Calculated properties

* single Mo atom on unsupported single-vacancy (SV) graphene, one C removed and the 3 vacancy-edge atoms exchanged for N: rev-vdW-DF2 on r²SCAN+rVV10 geometries (remark: not checked against measurements; leaving the opening costs more) ΔE‡ for passage through the sheet, relative to the landing site 2.48 eV